DFT results

formula	symmetry	case	functional	remark	result	observed
AlInN₂(0 1 0) surface	Pna2₁, no. 33	t_film = 10.0 Å	LAK	-	ionization energy 5.70 eV	-
As₂In₄PSb	P3m1, no. 156	neutral indium monovacancy (next to 3 As and 1 Sb), supercell of 32 atoms	r2SCAN meta-GGA	-	theoretical energy gap between occupied and unoccupied states 0.000 eV	-
AlBNP(0 1 0) surface	Cm, no. 8	t_film = 4.6 Å	r2SCAN meta-GGA	-	theoretical band gap 0.00 eV	-
Mo₃S₈Sn	P6̄m2, no. 187	neutral tin antisite on the sulfur site (site 3 of 4), supercell of 36 atoms	PBE+D3(BJ)	-	density of states within about 0.4 eV of the Fermi energy 0.250 states/eV per atom	-
Al3AsSb2	P3m1	neutral Al vacancy (site 4 of 6), 36-atom cell	DFT (PBEsol)	-	theoretical energy gap between occupied and unoccupied states 0.000 eV	-
galena (lead sulfide)	Fm3̄m, no. 225	-	HSEsol	-	theoretical band gap 0.83 eV	band gap 0.41 eV (cubic, 298 K)
GePdTi(101̄0) surface	P6̄2m, no. 189	t_film = 13.2 Å	DFT (PBEsol)	-	workfunction 4.41 eV	-
tetradymite-type Sb₂SeTe₂	R3̄m, no. 166	sheet, 2-layer slab	r2SCAN+D4	-	ionization energy 4.91 eV	-
STeW	R3m, no. 160	sheet, thickness 1 layer	r2SCAN+rVV10	doubtful	ionization energy 4.49 eV	-
BiK₂NbO₆	Fm3̄m, no. 225	-	DFT (PBE)	-	unit-cell parameter a 8.249 Å	-
Ge₄N₈SiSn	C2/m, no. 12	neutral silicon antisite on the germanium site (6-fold site), 28-atom supercell, referenced to the pure elements	DFT (PBE)	doubtful	E_form -2.07 eV	-
Si₄TaTi(1 1 0) surface	F222, no. 22	t_film = 4.1 Å	DFT (PBEsol)	-	E_surf 2.19 J m-2	-
LaYSc2O6	Cm	(010) surface, 5.2 Å film	TPSS	-	E_vac − E_CBM 1.33 eV	-
silicon carbide (SiC)	P6̄m2, no. 187	-	DFT-LDA	doubtful: it includes the strain energy of another functional's geometry	formation enthalpy 0.29 eV atom⁻¹	SiC (phase not stated): formation enthalpy -65.3 kJ/mol, or -0.338 eV/atom (298 K)
As₆In₇Sb	I4̄m2, no. 119	neutral arsenic antisite on the indium site (site 4 of 4), supercell of 28 atoms	DFT (PBEsol)	-	theoretical energy gap between occupied and unoccupied states 0.000 eV	-
HILi₂O(0 0 1) surface	Pnma, no. 62	t_film = 13.0 Å	DFT (PBEsol)	-	height difference between the highest and lowest nuclei in the film 12.23 Å; smallest interatomic separation 0.973 Å	-
GeO₈Sn₃	P2/m, no. 10	neutral oxygen monovacancy (site 1 of 4), 24-atom supercell, referenced to the pure elements	DFT (PBE)	-	E_form 3.49 eV	-
hafnium trisulfide (HfS₃)	P2₁/m, no. 11	sheet, thickness 1 layer	PBE+D3(BJ)	-	E_vac − E_CBM 4.85 eV	-
CoIn₂Na₃O₆	C2/m, no. 12	-	DFT-LDA	-	theoretical band gap 1.08 eV	-
lanthanum tantalate (LaTaO₄)	C2/c, no. 15	neutral lithium at an interstitial site, supercell of 24 atoms	DFT (PBEsol)	doubtful: the moment doesn't fit the electron count, so bands are partly filled on this k-mesh	net magnetic moment of the simulation cell (spin only) 0.618 μB; highest spin moment of any atom 0.086 μB	-
GaNi₆Sn	P6̄m2, no. 187	neutral nickel monovacancy (site 1 of 2), supercell of 24 atoms	DFT (PBE)	-	average displacement of first-nearest-neighbor atoms away from the defect site -0.016 Å; max. displacement of host atoms 0.101 Å	-
Li₄SSe(112̄0) surface	R3̄m, no. 166	t_film = 8.3 Å	HSE06 hybrid DFT	-	theoretical band gap 4.18 eV	-
Ge₅Si₃	P3m1, no. 156	neutral germanium monovacancy (site 5 of 5), supercell of 32 atoms	r2SCAN meta-GGA	doubtful: the smearing may have much effect on the result	net magnetic moment of the simulation cell (spin only) 0.001 μB; highest spin moment of any atom 0.000 μB	-
theta-tantalum nitride(112̄0) surface	-	t_film = 7.3 Å	DFT (PBEsol)	-	E_surf 3.45 J m-2	-